Simulation summary

crystal  case  method  remark  result
bare monoclinic HfO2(-111)  F atom (bonded to N; one of 3 alike) of intact adsorbed NF3, coverage 0.76 per nm²  r2SCAN ΔSCF on r2SCAN+rVV10 geometries  not checked against measurements; at best metastable, as a reacted form is lower; less sure, as electrons probably drifted into a level that the hole pulls down  F 1s binding energy minus that of F bonded to N in gaseous NF3 -1.02 eV; final-state contribution to the F 1s core-level shift relative to F bonded to N in gas-phase NF3 -1.78 eV
GaAs(110) (clean surface)  F atom (bonded to Ga of the surface) of reacted F2 (split into F (on As) and F (on Ga)), at a coverage of 0.74/nm²  PBEsol ΔSCF on r2SCAN+rVV10 geometries  not checked against measurements; other products may be lower  chemical shift ΔE_b of the fluorine 1s binding energy relative to fluorine bonded to fluorine in F2 vapour -8.65 eV
OH-terminated α-cristobalite SiO2(101) bearing 4.9 single Si–OH groups per square nanometer  F atom (in ClF2; bonded to Cl; F-Cl 1.77 Å) of reacted ClF3 (split into ClF2HO (with OH from the slab, with no bond to the surface) and F (on Si)), at a coverage of 0.61/nm²  r2SCAN ΔSCF on r2SCAN+rVV10 geometries  not checked against measurements; other products may be lower  F 1s core-electron binding-energy shift relative to molecular ClF3 in the gas phase, F bound to Cl, mean over 3 atoms -3.39 eV; initial-state contribution to the F 1s core-level shift relative to F bonded to Cl in gaseous ClF3, a mean over 3 such atoms -2.39 eV; final-state (screening) contribution to the F 1s binding-energy shift relative to F bonded to Cl in gaseous ClF3, averaged over 3 such atoms -1.00 eV
OH-terminated amorphous Al2O3 (7.2 OH nm⁻²)  F atom (bonded to C; one of 6 alike) of intact adsorbed hexafluoroacetylacetone (enol), at a coverage of 0.90/nm²  r2SCAN ΔSCF on r2SCAN+rVV10 geometries  not checked against measurements; one small patch, and a learned potential made the glass; the surface is metastable, as it has a lower form  core-level F 1s binding-energy shift relative to F bonded to C in gaseous Hhfac, a mean over 6 such atoms -0.81 eV; initial-state part of the F 1s shift (relative to F bonded to C in gaseous Hhfac, a mean over 6 such atoms) -0.22 eV; final-state (screening) part of the F 1s shift (relative to F bonded to C in gaseous Hhfac, a mean over 6 such atoms) -0.59 eV
adsorbate-free (111) surface of CoSi2 with Si/Co/Si as its top three atomic layers  F atom (bonded to Ta; one of 3 alike) of intact adsorbed TaF5, at a coverage of 0.91/nm²  PBEsol ΔSCF on r2SCAN+rVV10 geometries  not checked against measurements; partly dissociated, with a bond stretched by over 18%  ΔE_B(F 1s) + Φ(adsorbate-free surface), relative to the average over 5 F bonded to Ta in gaseous TaF5 -2.89 eV
RuAl(110) (clean surface)  F atom (bonded to Al of the surface; one of 2 alike) of reacted ClF3 (split into Cl (on Al and Ru), F (on Al and Ru) and 2 × F (on Al)), at a coverage of 1.00/nm²  RPBE ΔSCF on r2SCAN+rVV10 geometries  not checked against measurements; other products may be lower  ΔE_B(F 1s) + Φ(adsorbate-free surface), relative to the average over 3 F bonded to Cl in gaseous ClF3 -4.35 eV
clean NiSi(010) (Pnma setting, b the shortest axis)  F atom (in C4F5; bonded to C; F-C 1.42 Å; one of 4 alike) of reacted hexafluorobutadiene (split into C4F5 (on Ni and Si) and F (on Si)), at a coverage of 0.89/nm²  r2SCAN ΔSCF on r2SCAN+rVV10 geometries  not checked against measurements; the thin slab distorts; the surface is metastable, as it has a lower form; other products may be lower  ΔE_B(F 1s) + Φ(adsorbate-free surface), relative to gaseous C4F6 F bonded to C at 1.31 Å -4.32 eV; initial-state part of the F 1s shift (relative to F bonded to C in gaseous C4F6, F-C 1.31 Å, after adding the adsorbate-free surface's work function) -1.40 eV; final-state (screening) part of the F 1s shift (relative to F bonded to C in gaseous C4F6, F-C 1.31 Å, after adding the adsorbate-free surface's work function) -2.92 eV
clean C54-TiSi2(001) slab  F atom (bonded to C, and to Ti of the surface) of intact adsorbed CF3, at a coverage of 0.64/nm²  r2SCAN ΔSCF on r2SCAN+rVV10 geometries  not checked against measurements; the thin slab distorts; the surface is metastable, as it has a lower form  BE(F 1s) + Φ(adsorbate-free surface) − BE(F 1s, F bonded to H in HF gas) -3.26 eV; F 1s BE shift, initial-state part (adsorbate-free surface WF added, reference: F bonded to H in gas-phase HF) 1.45 eV; electronic relaxation part of the work-function-corrected fluorine 1s XPS shift vs. F attached to H in HF vapour (Φ of the adsorbate-free surface added) -4.71 eV